Simulation summary

Within PET-OMAD-S (machine-learned potential), NbSe8TaY2 (space group C2) is found to have a G_Hill of 27.00 GPa, a Young's modulus (Voigt–Reuss–Hill average) of 71.12 GPa, a Voigt-Reuss-Hill Poisson ratio ν_VRH of 0.317, a longitudinal wave speed cL in a polycrystal of 4.005 km/s, a speed of sound (shear waves, polycrystal) of 2.072 km/s and a Debye temperature derived from elastic moduli of 239.9 K.
Be2Bi2LiNa (space group P-3m1) was studied in DFT-PBEsol (remark: doubtful), where its Voigt-Reuss-Hill Poisson ratio ν_VRH equals 0.317.